Simulation summary

Formula, Space group, Case, observed, Functional, Computed band-gap energy [eV]
CsGaTe2, Ama2, -, -, PBEsol, 1.25
In2MnZnF6, Fm-3m, -, -, N12, 1.87
MgHfNbC, P2/m, -, -, OFR2, 0.00
Ag2Te2Se, C2/m, -, -, HSE03, 0.00
Ga2SiGeO6, P31m, at 12 GPa, -, mBEEF, 4.36
Ir2CoPdSi2, P3m1, -3% biaxial strain in the (0001) plane, -, vdW-DF-C09, 0.00
AgGe2Te3, C2/c, -, -, HSE06, 0.00
TiMo2TaS8, P-6m2, "+1.6% [1-100] uniaxial strain, lateral dimensions fixed", -, HSE06+D3(BJ), 0.00
Cu2MoSe4, Fmm2, -, -, LDA, 0.80
Pb3HgSTe3, R3m, -, -, HSEsol, 0.40
Cr3Zn3O8, R-3m, -, -, PBEsol, 0.00
Zr4NbC4, I4/m, -, -, HSE12s, 0.00
SrCaPd8Sn4, I422, in the unit cell of SrCaNi8Sn4, -, PBEsol, 0.00
Ga5AlP2Sb4, C2, -, -, mBJ, 1.32
Ni5Cu3In4, P3m1, in the unit cell of Ni5Ag3In4, -, PBEsol, 0.00
Ga5C3N, P63mc, -, -, PBEsol, 0.32
AlSbSe, P21/m, in the unit cell of AlBiSe, -, HSE06+D3, 1.93
Pb4SnSTe4, I4/mmm, uniaxial [001] strain of -0.8%, -, PBEsol, 0.20
Mg2HgSSe2, Cmc21, -, -, HSE06, 2.53
stannite copper cadmium tin sulfide, I-42m, uniaxial [100] strain of +0.5%, unstrained Cu2CdSnS4 (I-42m): optical gap = 1.37 eV, r2SCANh, 1.04
CaAg2Si2, I4/mmm, -, -, HSE06, 0.00
Ge5Si10C, P3m1, biaxially strained by -1% in the (0001) plane, -, rMS-RPBEl, 0.00
TiMo2TaO8, P-6m2, -, -, r2SCAN+rVV10, 0.00
Sr2Fe4GeP3, Amm2, applied [100]–[010] shear of +1.5%, -, PBEsol, 0.00